Calculated properties

ordered In₀.₅Ga₀.₅Se in P-6m2 was studied in HSE06+D3, where its net spin moment equals 0.00 μB/atom.

Within optB86b-vdW, sodium sulphite (Na₂SO₃) in P-3 is found to have a net spin moment of 0.00 μB/atom.

Within r2SCAN meta-GGA, Pt₃B₂ in P6₃/mmc is found to have a net spin moment of 0.00 μB/atom.

Within r2SCAN meta-GGA, Sr₂HgSbO₆ in Fm-3m is found to have a net spin moment of 0.00 μB/atom.

CuAu-ordered Ga₀.₅Al₀.₅As in P-4m2 was studied in HSE06 hybrid DFT, where its net spin moment equals 0.00 μB/atom.

NaInBiSb₃ in Pnma was studied in r2SCAN meta-GGA, where its net spin moment equals 0.00 μB/atom.

beryllium silicate (Be₂SiO₄) in I-42d was studied in HSEsol, where its net spin moment equals 0.00 μB/atom.

Within r2SCAN meta-GGA, K₃SrScTi₃O₁₀ in Pm is found to have a net spin moment of 0.00 μB/atom.